Calculated properties

Formula  Symmetry  System  measured  Theory  Remark  Result
CdSnSCl2  Cmcm, No. 63  Se at the Cl position, 1 in 12  undoped CdSnSCl2 (orthorhombic): band gap 2.87 eV  HSE06  -  calculated maximum gap around the Fermi energy 2.516 eV; calculated highest occupied to lowest unoccupied eigenvalue gap 0.141 eV; total magnetic moment per cell 1 μ_B; maximum site-projected spin moment 0.205 μ_B
Ti3MoGa2  P4/mmm, No. 123  -  -  WC  doubtful: it includes the strain energy of another functional's geometry  formation enthalpy -0.42 eV/atom
Ru9Ir5  P3m1  Co substituting for Ru (site 4 of 9), 11.1% Co  -  PBEsol+SOC  doubtful  total magnetic moment per cell 1.511 μ_B
Y4CuSeS2  P2/m, No. 10  Te at the Se position, 1 in 4  -  r²SCAN  -  average DOS within approximately ±0.4 eV of the Fermi level 0.506 states/eV per atom
La2Pt3AgSi4  P-4m2, No. 115  -  -  HSE06  -  elastic stiffness constant C33 225.0 GPa; elastic stiffness constant C44 82.56 GPa; Poisson's ratio (Voigt–Reuss–Hill average) 0.289
MgAgCu2 (100)  I-4m2, No. 119  3.8 Å film  -  r2SCAN+D4  -  WF 3.74 eV
L12 PtNi3  -  Li at the Pt position, 1 in 8  -  PBEsol+DMFT  -  maximum PM-phase persistent d-shell moment 0.332 μ_B; maximum instantaneous local moment of a d shell 1.052 μ_B
Cd7Se5Te2  R3m  Li substituting for Cd (site 7 of 7), 1 in 21  -  MACE-MPA-0 (machine-learned potential)  -  ΔE_sub -0.75 eV
AgCo2NiF8 (100)  Cmmm, No. 65  9.9 Å film  -  HSE06  not the ground state  maximum site-projected spin moment 2.917 μ_B
LaGe2TaO8  I-4, No. 82  Ba at the La position, 1 in 4  -  PBEsol  doubtful: the cell isn't fully relaxed  total magnetic moment per cell 0.333 μ_B; maximum site-projected spin moment 0.072 μ_B
SeS2  P1, No. 1  In at the Se position (site 1 of 2), 1 in 12  -  r2SCAN+D3(BJ)  doubtful  total magnetic moment per cell 0.998 μ_B
O3-NaCoO2 (11-20)  R-3m, No. 166  4.3 Å film  -  r²SCAN  doubtful: the run may have ended in a false, metastable or unconverged electronic or spin state  maximum site-projected spin moment 3.045 μ_B
RbHgBr3  C2/m, No. 12  -  -  rSCAN  doubtful: it includes the strain energy of another functional's geometry  formation enthalpy -1.26 eV/atom
Ta4WC5  C2/m  (100) surface, 9.0 Å film  -  r²SCAN  -  WF 4.22 eV
K5CoPoO2  P4/mmm, No. 123  -  -  EV93  -  maximum site-projected spin moment 1.797 μ_B
Ti6NO (10-11)  P-31c, No. 163  8.0 Å film  -  r2SCAN+D3(BJ)  -  calculated band gap 0.00 eV
Nb2NiSi2  Immm, No. 71  -  -  PBEsol  -  K0 216 GPa
Ti4NbN4  I4/m  neutral Ti-on-Nb antisite, 36-atom cell  -  HSE06  -  average DOS within approximately ±0.4 eV of the Fermi level 0.347 states/eV per atom
AuAg5Zn6 (100)  C2/m, No. 12  6.8 Å film  -  SG4  doubtful: it includes the strain energy of another functional's geometry  surface energy γ 1.07 J m⁻²
CsRbAg6Te2S2  Cm  -  -  HISS+SOC  -  effective mass of electrons 0.54 m_e
PdNiSn  P2_1/m, No. 11  -  -  PBEsol  -  cell volume per atom 15.3 A^3/atom
Sc4NiCu3  P4/mmm, No. 123  -  -  HSE06  doubtful: it includes the strain energy of another functional's geometry  formation enthalpy -0.33 eV/atom
Hf3TaS2Te6  P2/m, No. 10  -  -  rVV10  -  formation enthalpy -0.83 eV/atom
Ti2FeRh5B2  P4/mbm, No. 127  neutral B vacancy, 40-atom cell  -  PBEsol  -  average DOS within approximately ±0.4 eV of the Fermi level 0.717 states/eV per atom; maximum site-projected spin moment 3.122 μ_B
AgGeSiP3  Cm  -  -  MS-B86bl  -  calculated band gap 0.00 eV
AgZnPS2O2  C2, No. 5  -  -  HSE06  -  cell volume per atom 18.3 A^3/atom
Cs3ClBr2 (10-10)  P-3m1, No. 164  13.0 Å film  -  PBEsol+D3(BJ)  doubtful: it includes the strain energy of another functional's geometry  surface energy γ 0.38 J m⁻²
Ga3AlP4  I212121  N substituting for P (next to 1 Al and 3 Ga), 1 in 16  -  r²SCAN  -  a 5.404 Å; b 5.405 Å; cell parameter along the c axis 21.50 Å; average distance from the dopant site to its 4 nearest neighbors 2.045 Å; relative variation of the volume per atom -3.490 %
W  Im-3m, No. 229  substitutional La dopant, 1 in 32  -  MACE-MPA-0 (machine-learned potential)  -  ΔE_sub 4.20 eV
CaGa3Al  I4mm, No. 107  Zn at the Al position, 1 in 9  -  optB88-vdW  doubtful: it includes the strain energy of another functional's geometry  ΔE_sub -0.10 eV
ScZr4Ni5Sn5  R3m, No. 160  neutral Zr vacancy (site 4 of 4), 45-atom cell  -  HSEsol  -  average DOS within approximately ±0.4 eV of the Fermi level 0.376 states/eV per atom
Pd9Cu2Zn  P4/mmm, No. 123  neutral H at an interstitial site, 48-atom cell  -  HSE06  -  average DOS within approximately ±0.4 eV of the Fermi level 0.641 states/eV per atom